Computed values

With LAK on r2SCAN geometries, we obtain for an O atom (bonded to 1 In and 2 Ga; 2.51 Å from the defect) at an O vacancy (charge 0; the missing O was bonded to 2 In and 1 Ga; nearest metals In at 1.6 Å, In at 1.8 Å, Ga at 2.2 Å, Ga at 3.6 Å and Ga at 3.7 Å) in amorphous InGaO_x (In/Ga = 1/1) (remark: such values missed their lab check; a learned potential made the glass) a ¹⁷O quadrupole coupling C_Q (eQV_zz/h) of 4.59 MHz.
Calculations on the reaction Al(C2H5)* + F* + Zn(C2H5)2(g) → Al(C2H5)2* + ZnF(C2H5)(g) at a top Al atom (originally bonded to 3 O and 3 F) on (0001) surface of fluorinated α-Al2O3, 15.3 F atoms/nm² (periodic surface cell, 1.37 nm² in area) with r2SCAN+rVV10 (remark: not checked against measurements) yield a ΔE of ligand uptake of 2.26 eV.